DFT results

The (100) surface of Zr₅NbC₅ (No. 12) (4.9 Å thin film) was studied in PBEsol, where its work function Φ equals 3.54 eV.

Ge substituting for As (site 1 of 2) in Ga5N2As2Sb (R3m) (1 in 8) was studied in r2SCAN, where its a-axis length equals 3.720 angstrom, its c-axis lattice parameter equals 47.40 angstrom, its mean distance between the dopant and its 4 nearest neighbours equals 2.373 angstrom and its change in cell volume per atom equals -0.318 %.

Within HSE06, ZnPbS₂ (No. 123) is found to have a N(E) within ~0.4 eV of EF of 0.134 states/eV per atom.

SrCu₂O₂ (No. 141) was studied in r2SCAN, where its cell volume per atom equals 14.7 A^3/atom.

Zn substituting for Ga (site 2 of 2) in InGa4As2Sb3 (F222) (1 in 12) was studied in r2SCAN, where its a-axis length equals 6.005 angstrom, its cell parameter along the b axis equals 6.001 angstrom, its c-axis lattice parameter equals 30.41 angstrom, its mean distance between the dopant and its 4 nearest neighbours equals 2.551 angstrom and its change in cell volume per atom equals -0.382 %.

Within r2SCAN, aluminum on the platinum site in LuPtAs (No. 194) (1 out of 12) is found to have an a-axis length of 4.215 angstrom, a c-axis lattice parameter of 15.19 angstrom, a mean distance between the dopant and its 3 nearest neighbours of 2.468 angstrom and a change in cell volume per atom of 0.864 %.

Within PBEsol, the neutral nitrogen interstitial in ScTaFe₄ (No. 216) (24-atom cell, chemical potentials of the pure elements) is found to have a ΔEf of -0.60 eV.

actinium oxybromide (AcOBr) (No. 129) was studied in r2SCAN, where its average high-frequency dielectric constant equals 4.063, its direction-averaged n(0) equals 2.016 and its Δn (ne − no) equals -0.039.

The (101̄0) surface of Ca₃Mg₃In₂Ga (No. 189) (20.6 Å thin film) was studied in HSE12, where its work function Φ equals 3.12 eV.

Within HSE06, gallium on the germanium site (next to 6 Hf and 3 Pd) in HfPdGe (No. 157) (1 out of 9) is found to have an energy of substitution of 0.61 eV.

The (001) surface of FeSeS (P213) (13.8 Å film) was studied in HSE06, where its calculated Eg equals 2.40 eV.

Within r2SCAN, the (11-20) surface of HgBiAs (P3m1) (8.2 Å film) is found to have a specific surface energy of 0.23 J m-2.

Within r2SCAN, a neutral niobium vacancy in Y₃NbO₇ (No. 20) (44-atom cell, chemical potentials of the pure elements) is found to have a ΔEf of 16.73 eV.

The (101) surface of Mg₂Pd (No. 140) (6.3 Å thin film) was studied in r2SCAN+SOC (remark: doubtful: it includes the strain energy of another functional's geometry), where its specific surface energy equals 1.09 J m-2.

Within HSE06, the (100) surface of Ba₂Y₂Ge₂O (No. 139) (11.6 Å thin film) is found to have a calculated Eg of 0.00 eV.

Within vdW-DF-C09, a neutral Se vacancy (site 1 of 3) in Nb2SSe3 (P-6m2) (36-atom cell) is found to have a N(E) within ~0.4 eV of EF of 0.734 states/eV per atom.

Within PBEsol, a neutral aluminum vacancy in LaZn₂Al₂ (No. 139) (25-atom supercell) is found to have an average outward breathing displacement of the defect's nearest neighbours of -0.091 angstrom and a maximum change in position of a host atom of 0.132 angstrom.

The (100) surface of HfFeNiSi₂ (No. 119) (5.5 Å thin film) was studied in PBEsol, where its magnetic moment equals 0.10 μB per atom.

The (010) surface of AgBi₂S₃F (No. 11) (5.9 Å thin film) was studied in HSE06, where its calculated minimum vertical band gap equals 1.711 eV.

Within HSE06, the (101̄0) surface of Fe₇Co₂ (No. 164) (3.4 Å thin film) (remark: doubtful) is found to have a work function Φ of 3.94 eV.

Within HISS, an ultrathin sheet of silicon carbide (SiC) (No. 160) (3-layer-thick film) (remark: doubtful) is found to have an ionization energy of 5.20 eV. In the lab, SiC (phase not stated) shows an ionisation energy of 6.46 eV (p-type; sum of electron affinity and band gap).

Within r2SCAN, Ge3Se4 (C2/m) is found to have a cell volume per atom of 23.0 A^3/atom.

The (100) surface of Fe7Ir (I4/mmm) (8.0 Å film) was studied in r2SCAN, where its work function Φ equals 4.86 eV.

The (001) surface of Zr₅Te₄ (No. 87) (5.7 Å thin film) was studied in HISS, where its work function Φ equals 3.63 eV.

Mn2ReCdGe2 (Cccm) was studied in HISS, where its magnetic moment equals 1.27 μB per atom.

Within PBEsol, the (112̄0) surface of SrNi₂F₆ (No. 162) (7.8 Å thin film) is found to have a magnetic moment of 0.44 μB per atom.

Within PET-OMat-S (machine-learned potential), TaCo₆Si₆ (No. 191) is found to have a cell volume per atom of 11.8 A^3/atom.

The (100) surface of Ca₂Hf₃O₈ (No. 12) (15.7 Å thin film) was studied in HSE06 (remark: doubtful: it includes the strain energy of another functional's geometry), where its specific surface energy equals 0.76 J m-2.

Within sX-LDA, the (112̄0) surface of NaLiBe₂As₂ (No. 164) (5.7 Å thin film) is found to have a calculated Eg of 1.52 eV.

Within r2SCAN, the (101̄1) surface of Rh₄Cu (No. 166) (4.6 Å thin film) is found to have a mean nearest-neighbour distance of 2.503 angstrom, a z_max − z_min of the slab's atomic positions of 3.968 angstrom and a closest atom–atom distance of 2.477 angstrom.

Ti₄ZnAl₁₁ (No. 99) was studied in vdW-DF, where its N(E) within ~0.4 eV of EF equals 0.365 states/eV per atom.

Niobium on the tantalum site (site 2 of 3) in Li₂Ta₃N₅ (No. 12) (8.33% Nb-doped) was studied in r2SCAN, where its N(E) within ~0.4 eV of EF equals 0.141 states/eV per atom.